Compound	Symmetry	System	Theory	Theoretical electronic band gap [eV]	expt.
1T-HfSe2	P-3m1	+4.5% uniaxial strain along [1-100]	HSE06+D3	1.2	HfSe2 (P-3m1): band gap = 1.13 eV (n-type)